[r2SCAN] silver gold germanide (Ag2AuGe) in F-43m: unscreened intraband plasma energy = 5.71 eV, lowest plasmon frequency = 11.76 eV, −ε′/ε″ (633 nm) = 0.30, fraction of incident sunlight absorbed by an opaque specimen = 36 %, daylight transmittance of a 10 nm film = 17 %, mean interband ε″ (800–2500 nm) = 24
[r2SCAN+U] potassium scandium plutonium oxide (K4ScPu3O12) in I4/m: theoretical electronic band gap Eg with SOC included = 1.11 eV
[r2SCAN] Ba5Re3O15Cl in P6_3cm: electron DOS mass mde = 18 m_0, Nc at 300 K = 1.9e+21 cm^-3, CB1–CB2 separation = 0.00 eV, hole effective mass mh* = 16 m_0, m*_DOS,h = 12 m_0, effective density of states at the valence band edge at 300 K = 1.1e+21 cm^-3
[r2SCAN] KPtO2 in Cmcm: hole effective mass along the c axis = 0.51 m_0
[r2SCAN] lead rhenium oxide (PbRe2O6) in R-3m: bulk modulus B = 120 GPa
[r2SCAN+rVV10] C19H14IN in P-1: effective electron mass at 10° to the c direction = 4.7 m_0, electron effective mass m* along a direction tilted 18° from the reciprocal axis b* = 15 m_0
[r2SCAN] PdCu4Au3 intermetallic in Pmma: optical absorption per unit volume of a small spherical particle in water between 400 and 700 nm = 24 μm²/μm³, optical absorption per unit volume of a small spherical particle in water between 700 and 1350 nm = 3.7 μm²/μm³
[HSE06] barium copper chromium selenide (BaCuCrSe3) in Cmcm: theoretical Eg^dir = 0.59 eV
[r2SCAN] thallium magnesium fluoride fluoroperovskite: bulk modulus B = 80 GPa
[r2SCAN+U] Ca2CoSbO6 in P21/m: magnitude of ms(Co) with SOC = 2.96 Bohr magnetons
[r2SCAN] Zr3Ni2 intermetallic in P4/mbm: Drude plasma energy ħΩ_p = 2.92 eV, Fermi-surface rms average of vF = 2.45 ×10⁵ m/s, ρ·λ = 15.0 ×10⁻¹⁶ Ω m², smallest intraband plasma frequency = 2.26 eV, largest principal plasma frequency = 3.91 eV, ρ × λ (best axis) = 8.34 ×10⁻¹⁶ Ω m²
[r2SCAN shifted to the HSE06 gap] RbK5F6 in C2/m: photon energy hν at the 1 per micron onset of direct absorption = 8.16 eV, theoretical excess of the optical onset over the energy gap = 0.02 eV, photon energy hν at the 10 per micron onset of direct absorption = 8.91 eV, α at 589 nm (direct transitions only) = 0.00 per μm, photovoltaic efficiency limit of a 0.5 μm film from direct optical transitions = 0.0 %
[r2SCAN] CrFeIr2 intermetallic in P4/mmm: magnitude of ms(Cr) with SOC = 2.67 Bohr magnetons, magnitude of ms(Fe) with SOC = 3.08 Bohr magnetons
[r2SCAN] Zr6TaIr5 intermetallic in Cmmm: per-atom electron population of the occupied Zr(4d) states = 3.0, mean energy of the filled zirconium 4d states measured from the Fermi level = -3.03 eV, per-atom electron population of the occupied Ta(5d) states = 4.3, mean energy of the filled tantalum 5d states measured from the Fermi level = -1.45 eV, per-atom electron population of the occupied Ir(5d) states = 8.0, mean energy of the filled iridium 5d states measured from the Fermi level = -3.43 eV
[r2SCAN+U] manganese chromium oxide (Mn3Cr3O8) in C2/m: effective electron mass at 4° to the c direction = 1.0 m_0, me* along b = 2.7 m_0, electron mass in a direction 4° away from the perpendicular to the b–c plane = 6.3 m_0
[r2SCAN] Th(AsO4)Cl in C2/m: magnitude of the As quadrupole coupling constant = 46.1 MHz, highest As NQR frequency = 24.1 MHz, Vzz(Cl) = 4.19 ×10²¹ V/m², chlorine electric field gradient (EFG) asymmetry parameter = 0.57, magnitude of the Cl quadrupole coupling constant = 8.28 MHz, highest Cl NQR frequency = 4.36 MHz
[r2SCAN] Sr2Pd2Al in C2/c: mean Bader charge on strontium atoms = 1.30 e, mean Bader charge on palladium atoms = -1.66 e, mean Bader charge on aluminum atoms = 0.73 e
[r2SCAN] Y5Mg4Cu in P4/mmm: Drude plasma energy ħΩ_p = 3.20 eV, Fermi-surface rms average of vF = 3.71 ×10⁵ m/s, ρ·λ = 19.0 ×10⁻¹⁶ Ω m², smallest intraband plasma frequency = 3.19 eV, largest principal plasma frequency = 3.20 eV, ρ × λ (best axis) = 18.6 ×10⁻¹⁶ Ω m²
[r2SCAN] hafnium vanadium gold carbide (Hf2VAuC) in P4/mmm: theoretical electronic band gap Eg with SOC included = 0.00 eV
[r2SCAN] CaCu5-type GdFe5 in P6/mmm: mean Bader charge on gadolinium atoms = 1.46 e, mean Bader charge on iron atoms = -0.29 e
[r2SCAN] Zr2RuPtBi2 intermetallic in I-42d: per-atom electron population of the occupied Zr(4d) states = 3.0, centre of gravity of the occupied Zr 4d states with respect to the top of the valence band = -1.98 eV, per-atom electron population of the occupied Ru(4d) states = 7.6, centre of gravity of the occupied Ru 4d states with respect to the top of the valence band = -1.78 eV, per-atom electron population of the occupied Pt(5d) states = 8.9, centre of gravity of the occupied Pt 5d states with respect to the top of the valence band = -3.86 eV
[r2SCAN] V12IrAl3 intermetallic in Pmmm: worst-axis resistivity scaling figure of merit ρ0 × λ = 19.1 ×10⁻¹⁶ Ω m²
[r2SCAN+rVV10 shifted to the HSE06 gap] Ba2SiPo2S2 in P2_1/m: RI (long-wavelength limit) = 2.57, optical permittivity ε_opt = 6.62, real part of the complex refractive index at 589 nm = 2.88, long-wavelength refractive-index anisotropy = 0.256, optical anisotropy Δn (589 nm) = 0.512, photon energy hν at the 1 per micron onset of direct absorption = 2.33 eV
[r2SCAN] erbium chromium germanide (ErCr6Ge6) in Amm2: mean Bader charge on erbium atoms = 1.57 e, mean Bader charge on chromium atoms = 0.50 e, mean Bader charge on germanium atoms = -0.76 e
[r2SCAN] YZr2Sn intermetallic in Cmcm: Y 4d contribution to N(EF) in states per eV per Y atom = 0.71, Zr 4d contribution to N(EF) in states per eV per Zr atom = 0.50, Sn 5s contribution to N(EF) in states per eV per Sn atom = 0.005, Sn 5p contribution to N(EF) in states per eV per Sn atom = 0.065
[r2SCAN] vanadium chromium platinum nitride (V2CrPtN) in P4/mmm: ⟨V_Bader⟩(V) = 9.4 Å3, ⟨V_Bader⟩(Cr) = 9.9 Å3, ⟨V_Bader⟩(Pt) = 23.1 Å3, ⟨V_Bader⟩(N) = 9.3 Å3
[r2SCAN+rVV10] C12H20N10O6Zn in P-1: CBM effective mass = 18.00 m_0
[r2SCAN] Y6CSe2S3 in C2/m: NN Y–C separation = 2.46 Å, NN Y–S separation = 2.66 Å, NN Y–Se separation = 2.86 Å
[r2SCAN] palladium zinc antimonide (Pd8ZnSb2) in C2/m: per-atom electron population of the occupied Sb(5p) states = 3.2, mean energy of the filled antimony 5p states measured from the Fermi level = -4.48 eV
[r2SCAN] CaPd4InSn2 in R-3m: ⟨V_Bader⟩(Ca) = 12.4 Å3, ⟨V_Bader⟩(Pd) = 20.0 Å3, ⟨V_Bader⟩(In) = 15.6 Å3, ⟨V_Bader⟩(Sn) = 20.5 Å3
[r2SCAN+U] calcium molybdenum oxide (Ca2Mo3O8) in P-1: 11 component of the elastic stiffness tensor in Voigt notation = 200 GPa, 12 component of the elastic stiffness tensor in Voigt notation = 88.3 GPa, 13 component of the elastic stiffness tensor in Voigt notation = 84.1 GPa, 22 component of the elastic stiffness tensor in Voigt notation = 247 GPa, 23 component of the elastic stiffness tensor in Voigt notation = 81.8 GPa, 33 component of the elastic stiffness tensor in Voigt notation = 181 GPa
[r2SCAN] NaIrIn3 in Cmmm: mean Bader charge on sodium atoms = 0.81 e, mean Bader charge on iridium atoms = -1.29 e, mean Bader charge on indium atoms = 0.16 e